DFT results

1. gaseous RuH(CO)4, name: tetracarbonylhydridoruthenium: ωB97X-D3(BJ) largest angle subtended at Ru by C and H 173 deg